Calculated properties

At the PET-OMat-S (machine-learned potential) level, a neutral Ir-on-Fe antisite (next to 4 Fe and 4 Ir) in TiFe2Ir (space group F-43m) (32-atom cell, from the pure elements) shows an E_form of 0.47 eV. At the PET-OMAD-S (machine-learned potential) level, ordered SrSi0.5Ge0.5H6 (space group R-3m, #166) shows a heat of formation of -0.17 eV per atom. At the optPBE-vdW level, RhBiS2 (space group R-3m) shows a N(E) within ~0.4 eV of E_F of 0.276 states/eV per atom. At the r2SCAN+rVV10 level, the CoCu2Al4 (110) surface (space group C2/m, #12) (t_film = 7.9 Å) shows a calculated bandgap energy of 0.00 eV.